4H-silicon carbide, C_{Si}–F_{i}, at the h site of Si, total magnetic moment 0 μ_B for q = +1 and 1 μ_B for q = 0 by HISS + one-dimensional multiphonon theory with HSE06 coupling (remark: one charge is never the lowest (negative U); other routes probably dominate; such values missed their lab check badly, and real capture can be far faster) -> hole-capture cross section of the 0 charge state at 300 K, direct multiphonon process 1.1e-20 cm²